DFT results

corundum (alumina), Au-on-Al substitution (Au_{Al}), charge +1, spin 1/2, about C1 symmetry, nucleus: O with 3 Al at 1.86 to 2.00 Å and 1 Au at 1.97 Å, 1.97 Å from the atom with the most spin / r2SCAN on HSE06 geometries / electric quadrupole interaction constant eQV_zz/h of O-17 -7.59 MHz / spin-up minus spin-down electron count in the atom's Voronoi cell 0.024 electrons
monoclinic hafnium oxide, Nb–Sn complex (Nb_{Hf}–Sn_{Hf}), charge 0, spin 1/2, about C1 symmetry, nucleus: O with 1 Nb at 1.98 Å, 1 Hf at 2.09 Å and 1 Sn at 2.12 Å, 1.98 Å from the atom with the most spin / HSE06 hybrid DFT (remark: the sign means little, as η is near 1) / electric quadrupole interaction constant eQV_zz/h of O-17 -1.44 MHz / asymmetry parameter η 0.91